Task: estimate the HSE06 result for VPd6In (space group P4/mmm) (P = 5 GPa).
Answer: mean density of states in a window of roughly ±0.2 eV centred on EF 0.281 states/eV per atom, spin polarization ratio near the Fermi energy 41.59 % and highest spin magnetic moment among all atomic sites 1.364 μB

Q: What does PBEsol give for FeCo4In5 (space group P4/mmm) (+1.6% axial strain in the [110] direction)?
A: The cell length a is 3.084 Å, the lattice parameter c is 15.59 Å, the D_calc is 9.692 g cm⁻³, the mean nearest-neighbour (NN) spacing is 2.661 Å, the d_min(Fe–first shell) is 2.726 Å and the d_max from Fe to its first coordination shell is 3.199 Å.

Task: estimate the PBEsol result for YAlB2O6 (space group R-3).
Answer: bulk modulus K 177 GPa

Q: What does HSE06 give for Fr2NiH4 (space group I4/mmm) (P = 1.5 GPa)?
A: The me* is 0.49 m0.

Q: What does PBEsol give for CuAsTe3 (space group Cmc2_1)?
A: The cell length a is 4.218 Å, the b is 18.61 Å, the lattice parameter c is 6.948 Å, the D_calc is 6.347 g cm⁻³ and the mean nearest-neighbour (NN) spacing is 2.639 Å.

Q: What does rev-vdW-DF2 give for TiSn3SSe7 (space group Pm) ((001) plane strained biaxially by -2.4%)?
A: The calculated VBM–CBM gap is 0.00 eV.

Task: estimate the r2SCAN-L result for BaLaAgS3 (space group Cmcm).
Answer: average volume per atom 26.1 Å3/atom

Q: What does LDA give for Mg3Pt3Ga2 (space group Immm)?
A: The calculated VBM–CBM gap is 0.00 eV.

Task: estimate the PBEsol result for ordered Si0.125Ge0.875P2 (space group R-3).
Answer: formation enthalpy -0.02 eV atom⁻¹

Q: What does GFN1-xTB (tight binding) give for CoNiSi4 (space group Pmmn) ((100) plane strained biaxially by -1.5%) (remark: doubtful: it relaxed to a cell whose proportions differ from the given one's by over 8%)?
A: The E(ε) − E(0) is 2.939 meV per atom and the mean biaxial stress (tension positive) is -2.608 GPa.

Q: What does LDA give for Mg2PdAl (space group P4/mmm) (-1.2% uniaxial strain along [100])?
A: The calculated VBM–CBM gap is 0.00 eV.

Q: What does MACE-MPA-0 (machine-learned potential) give for VFeRhPt (space group Pmmm) (remark: without LO-TO splitting)?
A: The highest phonon wavenumber at q = 0 (without LO–TO splitting) is 216 cm^-1.